Computed values

At the r2SCAN level, an O vacancy near the interface of SiO2 on Si3N4 (1.5 Å into the amorphous SiO2 from interface 1, at a site bonded to 2 Si) (remark: one site in one model; shallow levels aren't counted; includes a wider rearrangement of the stack) shows a stable charge state q for any E_F in the a-Si3N4 gap of 0.00 e.